[HSE] slab of Al0.25Ga0.75N with Si3N4-covered polar faces, N atom (bonded to 1 H at 1.00 Å and 2 Si at 1.67 to 1.73 Å; bonded to the added H; 3.9 Å into the amorphous Si3N4 from the interface at the N face (000-1) of Al0.25Ga0.75N) at interstitial H (charge +1; 4.7 Å into the amorphous Si3N4 from the interface at the N face (000-1) of Al0.25Ga0.75N) in a stack (remark: one small model of the interface): q_N (IAO, ground state) = -1.03 e
[HSE] SiO2 on the polar faces of 4H-SiC, added N atom (bonded to 3 C at 1.53 to 1.54 Å; 1.2 Å into the 4H-SiC from the interface at the Si face (0001) of 4H-SiC) at a Si dangling bond (backed by three C) with N in place of the Si (charge +1; spin moment 1 μB; 1.2 Å into the 4H-SiC from the interface at the Si face (0001) of 4H-SiC) in a stack (remark: one small model of the interface): q_N (IAO, ground state) = 0.00 e